First-principles data

Formula & System & Theory & Remark & log10 of the ratio of the uptake rate on bare Si to that on Si$_{3}$N$_{4}$ at 400 °C & log10 of the ratio of the uptake rate on bare Si to that on Si$_{3}$N$_{4}$ at 500 °C \\
\hline
bare Si(100), with buckled dimers (p(2×2)) versus amorphous Si3N4 with 4.3 NH2 and 4.3 NH per nm² & initial uptake of SiCl4 with no inhibitor, precursor supplied at 10 Pa & transition-state theory on rev-vdW-DF2//r2SCAN+rVV10 (no better than guessing on published processes) & this method missed its lab check on sticking probabilities; first steps on ideal surfaces, not a film's selectivity; one patch of a glass that a learned potential made; the slab has a lower form; this approach missed its lab check on selectivity; uptake on Si3N4 may be too low; uptake on bare Si may be too low & 0.2 & 0.0 \\